| Crystal | Symmetry | System | Theory | Remark | Result |
|---|---|---|---|---|---|
| CoNiAl2 | #123 | - | TPSS | - | DOS near EF (about ±0.4 eV) 0.424 states/eV per atom; spin polarization near the Fermi level 3.62 %; largest local magnetic moment (spin contribution) 0.724 Bohr magnetons |
| HfZrTa2Se8 | #10 | - | DFT-LDA | - | DOS near EF (about ±0.4 eV) 0.412 states/eV per atom |
| TaSiC2 | #186 | - | GGA-PBE | - | DOS near EF (about ±0.4 eV) 0.340 states/eV per atom |
| CuNiInSb | #6 | 1:1 superlattice | GGA-PBE | - | DOS near EF (about ±0.4 eV) 0.445 states/eV per atom |
| CdSnNP | P3m1 | - | GGA-PBE | - | DOS near EF (about ±0.4 eV) 0.456 states/eV per atom |
| ZrCrCN | #156 | - | GGA-PBE | - | DOS near EF (about ±0.4 eV) 0.617 states/eV per atom; spin polarization near the Fermi level 55.04 %; largest local magnetic moment (spin contribution) 1.949 Bohr magnetons |
| ZrNbSi2 | Immm | - | GGA-PBE | - | DOS near EF (about ±0.4 eV) 0.480 states/eV per atom |
| Zr2S2SeTe | #8 | - | r²SCAN | - | DOS near EF (about ±0.4 eV) 0.188 states/eV per atom |
| TiNbRu2Al4 | #115 | - | WC | - | DOS near EF (about ±0.4 eV) 0.412 states/eV per atom |
| MgNb3 | Pm-3n | - | LAK | doubtful: the average over energy may be far from the value at the Fermi level itself, and can even change the other way | DOS near EF (about ±0.4 eV) 1.226 states/eV per atom |
| metallic silver | - | - | PBEsol+SOC | - | DOS near EF (about ±0.4 eV) 0.276 states/eV per atom |
| TaAg | #129 | - | GGA-PBE | - | DOS near EF (about ±0.4 eV) 0.796 states/eV per atom |
| TaWSiGe | #25 | 1:1 superlattice | PW91+SOC | - | DOS near EF (about ±0.4 eV) 0.466 states/eV per atom |
| MoVS2TeSe | P3m1 | 2 + 2 superlattice | LAK | - | DOS near EF (about ±0.4 eV) 0.212 states/eV per atom; spin polarization near the Fermi level -32.53 %; largest local magnetic moment (spin contribution) 1.015 Bohr magnetons |
| FePt2Ni | #47 | - | AM05 | - | DOS near EF (about ±0.4 eV) 1.105 states/eV per atom; spin polarization near the Fermi level -25.17 %; largest local magnetic moment (spin contribution) 2.916 Bohr magnetons |
| Sr2ScReO6 | Fm-3m | - | WC | - | DOS near EF (about ±0.4 eV) 0.390 states/eV per atom |